Simulation summary

Within r2SCAN+rVV10, GaMe3 adsorbed on α-cristobalite SiO2(101) with 4.9 single silanols per nm² (coverage 0.61 per nm², intact) is found to have a substrate deformation energy E_def,sub of 0.13 eV, a ΔE_def of the adsorbate of 0.09 eV, an adsorbate-surface interaction energy E_int at the adsorbed geometry of -1.03 eV and an Ec^nl contribution to E_ads of -0.28 eV.

Within r2SCAN+rVV10, HCl adsorption on Si(100)-2×1 with a single Cl on each atom of every dimer (coverage 0.85 per nm², intact) is found to have a substrate deformation energy E_def,sub of 0.00 eV, a ΔE_def of the adsorbate of 0.00 eV, an adsorbate-surface interaction energy E_int at the adsorbed geometry of -0.16 eV, an Ec^nl contribution to E_ads of -0.08 eV, a zero-point energy change upon adsorption (ΔZPE) of 0.02 eV and a highest harmonic ν̃ of the adsorbate of 2929 cm^-1.

hydroxylated α-Al2O3(0001) (15.3 bridging OH per nm²) with adsorbed HF (coverage 0.73 per nm², intact) was studied in r2SCAN+rVV10, where its substrate deformation energy E_def,sub equals 0.12 eV, its ΔE_def of the adsorbate equals 0.24 eV, its adsorbate-surface interaction energy E_int at the adsorbed geometry equals -1.31 eV, its Ec^nl contribution to E_ads equals -0.08 eV, its zero-point energy change upon adsorption (ΔZPE) equals 0.07 eV and its highest harmonic ν̃ of the adsorbate equals 2282 cm^-1.